DFT results

Q: What does ωB97M-V//r2SCAN+rVV10 give for the reaction H* + H* → H2(g) (recombinative desorption) at the two atoms of one dimer (Ge-H and Ge-H) on fully strained Si₀.₇₅Ge₀.₂₅(001)-(2×1) on the Si lattice, H-covered, in-plane strain −1.0% (2.36 nm² cell) (remark: not checked against measurements; one random arrangement of the alloy)?
A: The E_rxn to fully separated products is 1.65 eV, the E_rxn, adsorbed final state, no desorption is 1.56 eV and the E_des (product) is 0.09 eV.

Q: What does rev-vdW-DF2 give for SiH₃F* → SiH₂F* + H* on Ni/Si-terminated NiSi(111) (remark: not checked against measurements)?
A: The reaction energy E_rxn, non-interacting separate adsorbates is -1.16 eV.

Task: estimate the optB88-vdW//rev-vdW-DF2 result for the reaction Ru(chd)* → Ru* + chd* on Ru(10-11) (chd: 1,3-cyclohexadiene) (remark: this method puts whole depositions too far uphill).
Answer: reaction energy E_rxn, non-interacting separate adsorbates -0.03 eV

Q: What does RPBE//rev-vdW-DF2 give for the elementary step CH₂CC* → CH₂C* + C* on the Mo/N termination of β-Mo₂N(001) (remark: not checked against measurements; the program warned about an electronic state)?
A: The reaction energy E_rxn, non-interacting separate adsorbates is -0.61 eV.

Q: What does optB88-vdW//r2SCAN+rVV10 give for the reaction Si-H* + B2H6 → Si-B2H5* + H2 on Si(100)-(2×1) with two H per dimer, one on each dimer atom (1.18 nm² cell) (remark: not checked against measurements; other bonds change too; the gaseous product is hardly bound there)?
A: The reaction energy with the products still adsorbed, referenced to the separated reactants is 1.05 eV.

Task: estimate the r2SCAN+rVV10//rev-vdW-DF2 result for CCC* → C2* + C* on Mo(110) (remark: not checked against measurements).
Answer: reaction energy E_rxn, non-interacting separate adsorbates -0.87 eV

Task: estimate the r2SCAN+rVV10//rev-vdW-DF2 result for (C5H5)Al(CH₃CH(CH₂)CH₃)(a) → Al(CH₃CH(CH₂)CH₃)(a) + C5H5(a) over Al/Ir-terminated IrAl(110) (remark: this method puts whole depositions too far uphill).
Answer: reaction energy E_rxn, non-interacting separate adsorbates 0.23 eV

Q: What does r2SCAN+rVV10//rev-vdW-DF2 give for decomposition of adsorbed CHCHCHCCH to adsorbed CHCHCH and adsorbed CHC on Hf/N-terminated HfN(100) (remark: not checked against measurements; the program warned about an electronic state)?
A: The reaction energy E_rxn, non-interacting separate adsorbates is 0.07 eV.

Q: What does rev-vdW-DF2//r2SCAN+rVV10 give for the reaction SiMe3* → SiMe2* + Me* (further dissociation; following SiMe3(NMe2) → SiMe3* + NMe2*; the grafted Si is bonded to three Cu of the surface) on bare Cu(111) facet (0.88 nm² cell) (remark: not checked against measurements)?
A: The E_rxn is 0.83 eV.

Q: What does optB88-vdW//rev-vdW-DF2 give for SiH₃SiHSiH₃* → SiH₃SiH* + SiH₃* on Si-terminated RhSi(011) (MnP type, lattice parameters b < a < c) (remark: not checked against measurements; an adsorbate has partly split)?
A: The reaction energy E_rxn, non-interacting separate adsorbates is -0.63 eV.

Task: estimate the r2SCAN+rVV10//rev-vdW-DF2 result for CH₃N(CH)CH₃* → CH₃N(C)CH₃* + H* on W(110) (remark: not checked against measurements).
Answer: reaction energy E_rxn, non-interacting separate adsorbates -0.70 eV

Task: estimate the r2SCAN+rVV10//rev-vdW-DF2 result for dissociation of surface-bound cyclo[C(CHC)CHCHCHCH] into cyclo[C(CHC)CCHCHCH]* and H* on RuAl(100) terminated by Al (remark: not checked against measurements).
Answer: reaction energy E_rxn, non-interacting separate adsorbates 0.62 eV